Simulation summary

Crystal & Space group & Case & Theory & Remark & Substitution energy [eV] \\
\hline
B3 aluminum arsenide & - & phosphorus on the arsenic site (PAs), on 1 of 16 sublattice sites & DFT (r2SCAN) & doubtful: it includes the strain energy of another functional's geometry & -0.21 \\
Zr6CN3 & R3 & S substituting for N (site 1 of 3), 1 in 9 & SevenNet-0 (machine-learned potential) & - & 0.67 \\
NbTa2N3 & P3 & bismuth on the niobium site (BiNb) (3-fold site), on 1 of 6 sublattice sites & DFT (PBEsol) & - & 5.25 \\
TiHfSi2C4 & P3m1 & indium on the silicon site (InSi) (site 1 of 2), on 1 of 8 sublattice sites & DFT (r2SCAN) & doubtful: it includes the strain energy of another functional's geometry & 2.74 \\
HfSiC2 & Cm & gallium on the silicon site (GaSi) (site 1 of 4), on 1 of 12 sublattice sites & TPSS & doubtful: it includes the strain energy of another functional's geometry & 1.44 \\
BiSbTe3 & R3m & silicon on the bismuth site (SiBi), on 1 of 7 sublattice sites & PET-OMat-S+D3(BJ) (machine-learned potential) & - & 0.81 \\
GaAlP2 & P-4m2 & Ge substituting for Al, 1 in 8 & PET-OMAD-S (machine-learned potential) & - & 1.03 \\
zinc-blende gallium antimonide & - & germanium on the gallium site (GeGa), on 1 of 16 sublattice sites & r2SCAN+rVV10 & doubtful: it includes the strain energy of another functional's geometry & 1.26 \\
VWS3Se & P3m1 & bismuth on the vanadium site (Bi_{V}), on 1 of 4 sublattice sites & rVV10 & doubtful: it includes the strain energy of another functional's geometry & 4.82 \\
GaIn2P3 & P3m1 & lead on the indium site (PbIn) (site 2 of 2), on 1 of 8 sublattice sites & MACE-MPA-0 (machine-learned potential) & - & 1.33 \\
InGaAl3N5 & R3m & Pb substituting for In, 1 in 4 & DFT (PBE) & - & 2.40 \\
Co4LaTb & F-43m & yttrium on the terbium site (YTb), on 1 of 4 sublattice sites & SevenNet-l3i5 (machine-learned potential) & - & 0.01 \\